Simulation summary

ordered Sn₀.₅Ge₀.₅ (space group R-3m) | DFT (r2SCAN) | cell parameter a: 4.335 Å | unit cell dimension c: 21.48 Å | crystal density: 5.452 g/cm^3 | average nearest-neighbour interatomic distance: 2.626 Å | shortest Ge–neighbor distance in the first coordination shell: 2.603 Å | maximum distance from Ge to its first-shell neighbors: 2.650 Å